ThCr2Si2-type As₂BaPd₂(100) slab in No. 139, d_slab = 6.7 Å
functional: PBE
E_vac − EF: 3.37 eV

CrSe₂V(101̄0) slab in No. 164, d_slab = 6.3 Å
functional: PBEsol
remark: not the ground state
E_vac − EF: 4.57 eV

body-centered cubic molybdenum(001) slab, d_slab = 11.0 Å
functional: LDA
E_vac − EF: 4.24 eV
experiment: work function = 4.53 eV (bcc, single crystal, (001) face)

La2NiSi3 in P-6m2, (11-20) surface, 8.1 Å film
functional: LDA
E_vac − EF: 3.80 eV

fluorite-type CoSi2 in Fm-3m, (111) surface, 15.3 Å film
functional: PW91
E_vac − EF: 5.10 eV
experiment: CoSi2 (Fm-3m): work function = 4.62 eV (polycrystal)

LiCoO2 in P63mc, (11-20) surface, 7.1 Å film
functional: PBE
E_vac − EF: 4.47 eV
experiment: LiCoO2 (R-3m): work function = 4.36 eV (p-type)

N₂TaW(100) slab in No. 44, d_slab = 8.7 Å
functional: r2SCAN
E_vac − EF: 4.61 eV

Ag₂Sc, (001) slab, slab thickness of about 14 Å
functional: r2SCAN
E_vac − EF: 4.43 eV

zirconium monocarbide, (110) slab, thickness ≈ 8 Å, Ti substituted for the outermost Zr
functional: PBE
E_vac − EF: 4.06 eV

Al₃Ru₂(001) slab in No. 139, d_slab = 21.5 Å
functional: LDA
E_vac − EF: 3.48 eV

Al₂GaP₄Sc(110) slab in No. 123, d_slab = 5.2 Å
functional: LDA
E_vac − EF: 5.03 eV

PdSe in P63/mmc, (11-20) surface, 5.7 Å film
functional: BLYP
E_vac − EF: 4.70 eV

sodium hyperoxide, (010) slab, thickness ≈ 8 Å, C substituted for the outermost O
functional: r2SCAN
E_vac − EF: 3.08 eV

L12 Ni₃Pd(111) slab in No. 221, d_slab = 4.2 Å
functional: PBE
E_vac − EF: 5.05 eV

N₂NbTa(110) slab in No. 36, d_slab = 4.1 Å
functional: PBEsol
E_vac − EF: 3.07 eV

GaSTeTl in No. 160, nanosheet, N = 4 layers
functional: r²SCAN+SOC
remark: doubtful
E_vac − EF: 4.51 eV